When the Vac_{Ge}-Si_{Ge} complex in rutile germania (space group P42/mnm) (charge -2, C1 symmetry) is calculated with HSE06 at r²SCAN's lattice, the average distance between the defect Si atom and 6 neighboring O atoms is 1.792 Å.